At the r²SCAN level, the Va_Si–S_Si center in Si (total spin moment of 0 μB in the 0 charge state and 1 μB in the -1 charge state) (remark: the spin is unsure; one charge would lose its carrier to a band; this method missed its lab check) shows a transition level above valence band (0/-1) of 0.79 eV and a transition level below conduction band (0/-1) of -0.02 eV.